First-principles data

compound	system	method	remark	result
hydroxylated α-cristobalite SiO2(101) (single silanols, 4.9 OH/nm²)	Al atom (in C3H11AlNO3; bonded to H, O and N, and to O of the surface) of the adsorbed product of the step O-AlH2(NMe3)* + O3 → O-AlH(NMe3)(OOOH)* (earlier: AlH3(NMe3) binds at O-H and loses H as H2), 0.61 nm⁻² coverage	r2SCAN ΔSCF on r2SCAN+rVV10 geometries	its lab check passed, but had no case like this; its calibration, in a metal, may not carry over; the product may have lower forms	Al 2p3/2 BE (vs. E_vac of the adsorbate-free surface, one-point calibration to experiment) 79.99 eV
clean (010) face of orthorhombic NiSi (Pnma, shortest axis b)	Al atom (bonded to 2 C, and to Si of the surface) of intact adsorbed AlHMe2, 0.89 nm⁻² coverage	PBEsol ΔSCF on r2SCAN+rVV10 geometries	its lab check passed, but had no case like this; the thin slab distorts; the surface is metastable, as it has a lower form; partly dissociated, with a bond stretched by over 18%; its calibration, in a metal, may not carry over; at best metastable, as a reacted form is lower	Al 2p3/2 binding energy (referenced to the Fermi level, calibrated to one measured line) 72.54 eV
bare α-Al2O3(0001)	surface Al atom (bonded to 3 O, and to Cl of the adsorbate; 0.3 Å above the adsorbate-free surface's top heavy atom) beside intact adsorbed WOCl4, coverage 0.73 per nm²	HSE06 ΔSCF on r2SCAN+rVV10 geometries	its lab check passed, but had no case like this; partly dissociated, with a bond stretched by over 18%; its calibration, in a metal, may not carry over; at best metastable, as a reacted form is lower; a bond of the surface opens	Al 2p3/2 BE (vs. E_vac of the adsorbate-free surface, one-point calibration to experiment) 78.83 eV
pristine β-Ga2O3(010)	Al atom (in C4H10AlO; bonded to C and O, and to 3 O of the surface) of reacted AlMe2(OiPr) (split into C4H10AlO (on Ga and O) and CH3 (on Ga)), 0.73 nm⁻² coverage	HSE06 ΔSCF on r2SCAN+rVV10 geometries	its lab check passed, but had no case like this; the surface is metastable, as it has a lower form; its calibration, in a metal, may not carry over; other products may be lower	Al 2p3/2 BE (vs. E_vac of the adsorbate-free surface, one-point calibration to experiment) 79.00 eV